r²SCAN gives Al6AsSb5 [Pm, monoclinic] (-3% uniaxial deformation along [100]) a CBM effective mass of 0.23 m_0. PBE+D3(BJ) predicts that I6Mg2Pb [R3m, rhombohedral] (-2.4% uniaxial deformation along [0001]) has a CBM effective mass of 0.56 m_0. rev-vdW-DF2 predicts that PtS2Se2Sn [P2/m, monoclinic] has a CBM effective mass of 0.66 m_0. PBE gives GeO8SiSn2 [Imm2, orthorhombic] (biaxially strained by -2.4% in the (001) plane) a CBM effective mass of 0.23 m_0. r2SCAN+rVV10 predicts that Ge2SeTe [Pmn2_1, orthorhombic] has a CBM effective mass of 0.32 m_0. GLLB-SC gives MoSeTe [P-6m2] a CBM effective mass of 0.68 m_0. PBE gives YSc2In2N5 [R-3m] (+1.6% biaxial strain in the (0001) plane) a CBM effective mass of 0.37 m_0. PBEsol gives SrAl2HfO6 [R32] a CBM effective mass of 0.64 m_0.